Simulation summary

## CsF₆HgSc in P312, No. 149, neutral H interstitial, 27 atoms per supercell
r²SCAN results
calculated largest energy gap near the Fermi level: 2.198 eV
calculated occupied-unoccupied gap: 0.805 eV

## AsBrS in P2₁/m, No. 11, ultrathin sheet, 2-layer stack
HSE06+D3 results
calculated minimum direct band gap: 2.197 eV

## CoCrS2Br2 in P21/m
vdW-DF results
net spin moment: 0.50 Bohr magnetons per atom

## Ir₈Ta(100) surface in I4/mmm, No. 139, 8.2 Å thin film
r²SCAN results
WF: 4.79 eV

## Cu₂Se₂Sr(112̄0) surface in P3̄m1, No. 164, 10.3 Å thin film
rev-vdW-DF2 results
remark: doubtful: it includes the strain energy of another functional's geometry
surface formation energy: 0.54 J/m²

## Bi₂CaF₈ in I4/mmm, No. 139
HSE results
a-axis lattice constant: 5.602 Å
lattice parameter c: 11.16 Å
density ρ: 5.785 g/cc
average nearest-neighbor distance: 2.375 Å
shortest interatomic distance: 2.375 Å

## Mo₂NiRu, slab model of the (100) surface, thickness ≈ 8 Å, indexed as {110} in the underlying tetragonal cell, Pt substituted for the outermost Ni
r²SCAN results
WF: 4.65 eV

## Pt4Pd4Bi in I4/mmm, (100) surface, 4.2 Å film
r²SCAN results
calculated band gap E_g: 0.00 eV

## NO₂Zr₆ in Pnnm, No. 58
GGA-PBEsol results
DOS within ~0.4 eV of E_F: 0.601 states/eV per atom
polycrystalline shear modulus in the Voigt-Reuss-Hill approximation: 102.2 GPa
Young's modulus E in the Hill approximation: 255.6 GPa
Hill-averaged Poisson ratio: 0.250
speed of sound (longitudinal, polycrystalline): 6.609 km s⁻¹
transverse elastic wave velocity in the polycrystal: 3.814 km s⁻¹

## InO₆Sc₃ in R3̄, No. 148, Y substituting for Sc (site 1 of 2), 1 out of 12
GGA-PBEsol results
energy of substitution: 0.29 eV

## SSeTeZn₃ in Imm2, No. 44, I substituting for Se, 1 out of 5
DFT-LDA results
remark: doubtful: it includes the strain energy of another functional's geometry
energy of substitution: 1.56 eV

## Co₃Fe₃Ni(112̄0) surface in R3m, No. 160, 6.2 Å thin film
r²SCAN results
net spin moment: 2.16 Bohr magnetons per atom

## RbNaHg2Br6 in R-3, (11-20) surface, 14.2 Å film
r²SCAN results
remark: doubtful: the cells may differ in a second way, such as a distortion that only some of them made, so their differences needn't come from the stated change
electron affinity (EA): 4.24 eV

## rocksalt LaTe in Fm3̄m, No. 225
GGA-PBEsol results
DOS within ~0.4 eV of E_F: 0.655 states/eV per atom

## zincblende SZn in F4̄3m, No. 216, Pd substituting for Zn, 1 out of 16
vdW-DF-C09 results
calculated largest energy gap near the Fermi level: 1.507 eV
calculated occupied-unoccupied gap: 0.000 eV
experimental value: undoped SZn (zincblende, F-43m): band gap 3.68 eV (300 K)

## I₄In₂Sr(100) surface in C2/m, No. 12, 6.1 Å thin film
GGA-PBEsol results
calculated band gap E_g: 2.38 eV

## Au₅Ca₄Si₃ in Cm, No. 8
mBEEF results
remark: doubtful: the average over energy may be far from the value at the Fermi level itself, and can even change the other way
DOS within ~0.4 eV of E_F: 0.316 states/eV per atom

## GaMg₂ in P31c, No. 159
OFR2 results
DOS within ~0.4 eV of E_F: 0.324 states/eV per atom

## As₂MgZr₂ in P4/mbm, No. 127
HSE results
DOS within ~0.2 eV of E_F: 0.196 states/eV per atom

## B₅GaP₆ in Cm, No. 8
HSE results
calculated largest energy gap near the Fermi level: 0.870 eV
calculated occupied-unoccupied gap: 0.870 eV

## PdCu4Sb in F-43m, neutral Sb-on-Pd antisite, 24-atom cell
rev-vdW-DF2 results
DOS within ~0.4 eV of E_F: 0.307 states/eV per atom

## Cu₂In₂S₆Si in Cc, No. 9, neutral missing In atom (site 1 of 2), 44 atoms per supercell
r2SCAN+rVV10 results
remark: doubtful: the moment doesn't fit the electron count, so bands are partly filled on this k-mesh
total magnetic moment per cell: 0.641 μB
max. atomic spin moment m_s: 0.215 μB

## Co₄Fe₃Pd₃ in P3m1, No. 156
SevenNet-0 (machine-learned potential) results
formation energy per atom: 0.09 eV/atom

## Fe4RuCoAl6 in Cmmm
PET-OMat-S (machine-learned potential) results
volume per atom: 12.2 Å3/atom